Simulation summary

DD-r2SCAN predicts that carbon-site chlorine in 4H-silicon carbide (most stable geometry for each charge state) (remark: not checked against measurements) has a defect relaxation volume in charge state +3 at E_F = E_VBM of 10.0 Å3, a relaxation volume for q = +3, E_F at the CBM of 11.4 Å3, a formation energy shift per percent of tensile biaxial (001) strain, q = +3, at E_F = E_V of -385 meV/% and a strain derivative of the defect formation energy under uniaxial tension along [100], charge state +3, Fermi level at the VBM of -154 meV/%.